{"formula": "low-cristobalite SiO2(101) carrying 4.9 single silanol (≡Si–OH) sites per nm²", "case": "etch step (*O)3SiF + NH3(g) → (*O)2SiF(NH2) + *OH (NH3 breaking the Si-O back bond), supercell cross-section 1.63 nm²", "xc": "HSE06-D3(BJ)//r2SCAN+rVV10 with a ωB97M-V cluster correction", "remark": "r2SCAN+rVV10 missed its lab check on barriers; a higher saddle may lie on the way", "activation barrier relative to the adsorbed reactants [eV]": 1.88, "energy of the transition state with respect to the infinitely separated reactants [eV]": 1.10, "E_a (reverse) [eV]": 0.75}
{"formula": "Si(111), with one H on each top Si atom", "case": "etch step (*Si)SiF3 → *SiF + SiF2(g) (SiF2 leaving), 1.15 nm² cell", "xc": "RPBE//r2SCAN+rVV10", "remark": "r2SCAN+rVV10 missed its lab check on barriers", "activation energy [eV]": 2.11, "reverse activation energy from the adsorbed products [eV]": 0.41, "effective barrier including desorption, defined as the largest rise from any state to a later state [eV]": 2.11}